DFT results

One Kr atom in hydrogen-free silicon oxycarbide glass with 9 atomic percent carbon (simulated as Si$_{42}$C$_{10}$O$_{64}$) was studied in PBE0-D3(BJ) on r2SCAN+rVV10 geometries (remark: not checked against measurements; the glass is a bond-switching model), where its E(host + gas) − E(host) − E(free gas) at the most stable site (median of 5 cells) equals -0.35 eV.

An In atom (with a share of the trapped electrons; neighbours O at 2.18, 2.21, 2.24 and 2.30 Å; nearest metal Zn at 2.70 Å; 3.6 Å from the defect) at interstitial H (charge -1; as a hydroxyl; nearest metals Zn at 2.3 Å, Zn at 2.4 Å, Zn at 2.5 Å, Zn at 2.7 Å and Zn at 2.9 Å) in indium zinc oxide (amorphous, 1 In per 3 Zn) was studied in HSE06 ΔSCF on r2SCAN geometries (remark: not checked against measurements; a learned potential made the glass; it may ionize in a larger cell; metals trap two of the electrons, and in HSE06 such forms are almost never as stable as charge +1; includes a lasting rearrangement of the glass; without the cell's charged background, about 0.2 eV higher per unit of positive charge), where its core-electron binding energy shift ΔCEBE of In 3d from the In mean in the defect-free film equals -0.68 eV.

Within DFT-LDA, wurtzite AlN with La on 8.33% of the cation sites ((0001) film at 0% biaxial strain, one quasi-random Al44La4N48 cell, single domain) (remark: not checked against measurements) is found to have a stress-form piezoelectric constant (e33) of 1.68 C/m², a stress-form piezoelectric constant (e31) of -0.66 C/m², a stress-form piezoelectric constant (e15) of -0.50 C/m² and an effective piezoelectric stress coefficient e$_{31}$,f of a clamped film of -1.24 C/m².

the gas-phase ion-pair formation e⁻ + GeEt2Cl2 → GeEtCl2⁻ + C2H5⁺ + e⁻ was studied in r2SCAN-D4//ωB97X-D3(BJ) (remark: not checked against measurements), where its E$_{th}$ (thermochemical, 0 K) equals 8.47 eV.

Within r2SCAN+rVV10, AbA-BcB-CbC-stacked 3-layer WSe$_{2}$ (stacking listed bottom to top, anions in uppercase) is found to have a vertical distance between the adjacent surface atomic planes of layers 1 and 2, counted from the bottom of 3.279 Å and a vertical distance between the adjacent surface atomic planes of layers 2 and 3, counted from the bottom of 3.264 Å.

The reaction O-H* + Si2H6 → O-SiH3* + SiH4 (first ligand exchange) on amorphous SiO$_{2}$ with 4.1 OH groups per square nanometer (1.45 nm² simulation cell) was studied in transition-state theory on r2SCAN+rVV10 (remark: this method missed its lab check on barriers; one patch of a glass that a learned potential made), where its lg(k/s⁻¹), adsorbed state → TS, at 300 °C equals -4.0 and its lg(k/s⁻¹), adsorbed state → TS, at 400 °C equals -1.7.

Within HSE06 on r2SCAN geometries, a Ga atom (neighbours O at 1.85, 1.86 and 1.91 Å; H at 1.54 Å; nearest metal Zn at 3.01 Å; 1.54 Å from the defect) at an O vacancy holding one H (charge -1; as H on metal; the missing O was bonded to 1 In, 1 Ga and 1 Zn; nearest metals Ga at 2.1 Å, Zn at 2.3 Å, Zn at 3.1 Å, In at 3.4 Å and Zn at 3.5 Å) in amorphous In-Ga-Zn oxide (In:Ga:Zn = 1:3:6) (remark: such values missed their lab check; a learned potential made the glass; it may ionize in a larger cell; metals trap two of the electrons, and in HSE06 such forms are almost never as stable as charge +1) is found to have a gallium-71 quadrupolar coupling C_Q of -28.9 MHz and an electric field gradient asymmetry parameter of 0.59.

the aqueous equilibrium [Cu(HSO4)(H2O)5]⁺ ⇌ [Cu(SO4)(H2O)5] + H⁺ (ligand, in any protonation state: sulfate) was studied in PBE0-D3(BJ)/SMD//B3LYP-D4 with no outer waters and a literature proton hydration energy (remark: the same calculation in ωB97M-V/SMD missed its lab check; the method's mean absolute error on like measurements is 4.1 log units), where its pK_a at 25 °C equals -1.0.

Within hybrid DFT (HSE06), interstitial Al in B-Ta2O5 (C2/c) (remark: a lower state may be missing; this method missed its lab check on levels) is found to have a 0–0 transition energy for hole capture starting from charge state +2 of 4.26 eV, a relaxation energy for hole capture in charge state +2 of 0.88 eV, a mean phonon energy ħω for hole capture at q = +2 of 84 meV, a lower bound on the Huang–Rhys factor S for hole capture in charge state +2 of 10.5, a classical activation barrier to radiationless hole capture at a centre of charge +2 of 3.23 eV and an emission maximum assuming radiative hole capture by a center of charge +2 of 3.37 eV.

Within r2SCAN-D4/SMD//B3LYP-D4, the aqueous cleavage of the Si-Ge bond of SiH-Ge at a corner of a ten-atom cage cut from silicon and capped with H, as on a (111) face, with Si elsewhere (a cluster model of SiGe) by OH⁻ (adduct-free direct pathway, 1 M etchant, 3 added explicit waters) (remark: this method missed its lab check) is found to have a Gibbs energy change ΔG for forming the prereaction complex from the separated reactants at 25 °C of 30.2 kJ mol⁻¹, a Gibbs free energy ΔG of transition state 1 (where Si–O forms, Si–Ge breaks and H is transferred) relative to the reactants at infinite separation at 25 °C of 49.7 kJ mol⁻¹, a Gibbs free energy of the intermediate (bond cleaved, new group on the central atom) relative to the separated reactants at 25 °C of 13.2 kJ mol⁻¹, a ΔG‡(TS2, H transfer) measured from the separated reactants at 25 °C of 30.2 kJ mol⁻¹ and a G(product complex) − G(separated reactants) at 25 °C of -31.2 kJ mol⁻¹.

conversion of one Mo(C$_{6}$H$_{6}$)$_{2}$(g) with 6 HCHO(g) to Mo(s), releasing 6 C$_{2}$H$_{2}$(g), 6 CO(g) and 6 H$_{2}$(g) was studied in optB88-vdW//rev-vdW-DF2 (remark: this method missed its lab check, putting depositions too far uphill), where its electronic contribution to the reaction energy equals 14.64 eV, its Δ$_{r}$G at 200 °C, p$_{i}$ = 1 bar for every gas equals 5.23 eV, its Δ$_{r}$G at 300 °C, p$_{i}$ = 1 bar for every gas equals 3.59 eV and its Δ$_{r}$G at 400 °C, p$_{i}$ = 1 bar for every gas equals 1.94 eV.

Within DD-r2SCAN, the $\mathrm{Si_{Ga}}$–$\mathrm{H_{i}}$ complex in CuAu-type InGaAs$_{2}$ (ordered alloy, lowest-energy configuration for each charge state) (remark: not checked against measurements) is found to have a defect relaxation volume for q = 0 of -0.4 Å^3, a formation energy sensitivity to equibiaxial tensile strain in the (001) plane for the defect with charge 0, ∂E$_{form}$/∂ε of -3 meV/%, a minimum strain derivative of the defect formation energy over orientations, uniaxial tension along [100] of the tetragonal cell, charge state 0 of -3 meV/% and an upper limit over orientations of the formation energy vs. tensile strain slope, [100] uniaxial stress in the tetragonal setting, charge 0 of 0 meV/%.